Simulation summary

At the r²SCAN level, orthorhombic CaPt$_{5}$Sb$_{2}$ (Immm) shows a magnitude of the Sb quadrupole coupling constant of 224 MHz and a highest ν$_{NQR}$(Sb) of 66.6 MHz.